Computed values

| Crystal | System | Method | Remark | Thermodynamic transition level ε(+2/+1) relative to the 4H-SiC valence band maximum [eV] | Thermodynamic transition level ε(+1/0) relative to the 4H-SiC valence band maximum [eV] | Thermodynamic transition level ε(0/-2) relative to the 4H-SiC valence band maximum [eV] |
|---|---|---|---|---|---|---|
| Si vacancy near the SiO₂/4H-SiC(11̄00) interface | 3-C, 1-O bonded site in 4H-SiC, 0.2 Å from interface 2 | HISS | one site in one model; the defect moves or rebonds away from this site; the same calculation in HSE06 missed its lab check | 1.34 | 2.19 | 2.40 |